{"formula": "TiN(100) (clean surface)", "case": "C atom (in C3H7Cl2Si; bonded to 2 H and 2 C) of reacted Si(nPr)Cl3 (split into C3H7Cl2Si (on Ti) and Cl (on Ti)), coverage 0.86 per nm²", "xc": "PBEsol ΔSCF on r2SCAN+rVV10 geometries", "remark": "its lab check passed, but had no case like this; other products may be lower; the hole is probably overscreened in this small cell; a charge-transfer final state, so the main line may lie higher", "Fermi-referenced C 1s XPS binding energy calibrated to a single measured peak [eV]": 285.65}
{"formula": "4H-carborundum", "sg": "P63mc", "case": "Ga-for-C substitution, 4H polytype, hexagonal (h) C site, charge -1, no free-carrier scattering, 1e20 defects/cm³", "xc": "r2SCAN + T-matrix and Boltzmann transport", "remark": "this method missed its lab check on dopants that give free carriers; the defect's scattering is probably a little low", "mean phonon scattering rate at 2 THz due solely to defect-induced IFC changes [ns⁻¹]": 0.13, "mean phonon scattering rate at 3 THz due solely to defect-induced IFC changes [ns⁻¹]": 0.68, "mean phonon scattering rate at 4 THz due solely to defect-induced IFC changes [ns⁻¹]": 2.3, "mean phonon scattering rate at 6 THz due solely to defect-induced IFC changes [ns⁻¹]": 18, "mean phonon scattering rate at 8 THz due solely to defect-induced IFC changes [ns⁻¹]": 160, "mean phonon scattering rate at 12 THz due solely to defect-induced IFC changes [ns⁻¹]": 98}